Calculated properties

| Crystal | Symmetry | Method | Remark | Mixing enthalpy with respect to P4mm Ag2ClI and P4mm Ag2BrI [meV per atom] |
|---|---|---|---|---|
| Ag4BrClI2 | I4mm, #107 | PBE+D3 | doubtful: it includes the strain energy of another functional's geometry | 7.569 |